Simulation summary

| compound | case | functional | remark | overall permeation barrier along the optimal minimum-energy path (MEP) through the glass, referenced to the isolated gas species [eV] | ETS − E_min for diffusion (TS: highest point of the easiest path through the glass, min: lowest-energy site) [eV] |
|---|---|---|---|---|---|
| normal-density amorphous SiO₂ generated by bond switching | one NH3 molecule, bottleneck geometry for a single cell: centre to nearest atom of the empty glass 1.94 Å, ring composition 7 Si and 7 O, shortest guest–glass separation H···O 1.79 Å | r2SCAN on r2SCAN+rVV10 geometries | not checked against measurements; the glass is a bond-switching model | 0.53 | 1.10 |